r2SCAN with semicore states predicts that an O atom (bonded to 2 In and 2 Zn at 1.90 to 2.23 Å) in amorphous InGaZnO4 of low density (5.24 g/cm³) (defect-free, quenched sample 5) (remark: such values missed their lab check; a learned potential made the glass) has an oxygen-17 quadrupolar coupling C_Q of 4.23 MHz.